At the PBE level, the (100) surface of GaNO4 (space group I-4) (6.8 Å film) (remark: doubtful: it includes the strain energy of another functional's geometry) shows a surface energy per unit area of -0.22 J/m².

At the PBEsol level, BiSbMnFeO6 (space group R3) shows a magnetization M of 0.70 μB/atom.

At the vdW-DF-C09 level, the (10-11) surface of hcp Y (space group P63/mmc) (8.2 Å film) shows a surface energy per unit area of 1.32 J/m².

At the LDA level, a neutral V<sub>N</sub> center (site 1 of 6) in Al1 B5 N6 (space group Cm) (cell size N<sub>atoms</sub> = 36) shows a theoretical widest gap in the density of states around E<sub>F</sub> of 1.087 eV and a theoretical HOMO-LUMO energy gap ΔE<sub>HL</sub> of 0.221 eV.

At the PBEsol level, a (10-10)-oriented cinnabar CdTe surface (9.1 Å slab) shows a surface energy per unit area of 0.40 J/m².

According to PBE, a (1 1 0)-oriented bcc In surface (5.4 Å slab) has a mean NN distance of 3.286 Å, a distance between the top and bottom atomic planes of the slab of 2.768 Å and a separation of the closest pair of atoms of 3.286 Å.

At the r2SCAN+rVV10 level, a (1 1 1) slab of lanthanum boride LaB<sub>6</sub> (space group Pm-3m) (4.8 Å slab) shows an ionization potential (IP) of 4.16 eV.

At the r²SCAN level, a (11-20)-oriented C1 N1 Nb1 W1 surface (space group P3m1) (8.7 Å slab) shows a mean NN distance of 2.120 Å, a distance between the top and bottom atomic planes of the slab of 7.282 Å and a separation of the closest pair of atoms of 2.011 Å.

According to LDA, LaMnCoGe (space group R3m) has a density of 7.554 g/cm^3, a mean NN distance of 2.456 Å, an avg. distance from Co to its 7 NNs of 2.442 Å and an avg. distance from Mn to its 7 NNs of 2.458 Å.

According to SevenNet-l3i5+D3(BJ) (machine-learned potential), InGa3N4 (space group P-43m) has a mean atomic volume of 12.5 Å³ per atom.

At the r²SCAN level, an In<sub>Sn</sub> center in intermetallic ZrPdSn (space group F-43m) (on 1 of 8 sublattice sites) shows a length of lattice vector a of 6.362 Å, a mean dopant-site bond length (CN = 4) of 2.772 Å and a change in cell volume per atom of 0.238 %.

According to r²SCAN, Al substituting for Si in YScSi2O7 (space group C2) (1 in 6) has a substitution energy of 2.68 eV.

At the HSE06@PBE level, a 2D form of indium gallium selenide In<sub>2</sub>GaSe<sub>3</sub> (space group Cm) (layer count 1) (remark: doubtful) shows an ionization potential (IP) of 6.29 eV.

According to rev-vdW-DF2, a (0 1 0)-oriented γ-Y<sub>2</sub>Si<sub>2</sub>O<sub>7</sub> surface (16.2 Å slab) has an E<sub>vac</sub> − E<sub>CBM</sub> of 2.66 eV.

At the Stillinger-Weber (force field) level, Cd2Hg2SSe3 (space group Pm) shows a mean atomic volume of 27.2 Å³ per atom.

At the PBE+D3(BJ) level, a P<sub>S</sub> center (site 3 of 4) in S2 Se1 Sn2 Te1 (space group P3m1) (on 1 of 12 sublattice sites) shows a length of lattice vector a of 3.787 Å, a c of 24.14 Å, a mean dopant-site bond length (CN = 3) of 2.595 Å and a change in cell volume per atom of -0.513 %.